First-principles data

PBE run on rutile vanadium dioxide (P4₂/mnm), (001) surface, 7.1 Å film finished: surface energy = 1.23 J m⁻²
PBE run on alpha-cristobalite silica, (001) surface, 8.8 Å film (remark: doubtful: it includes the strain energy of another functional's geometry) finished: surface energy = 1.89 J m⁻²; vs lab value: SiO2 (amorphous): mean surface energy = 0.259 J/m² (296 K, surface in air, HF solution calorimetry)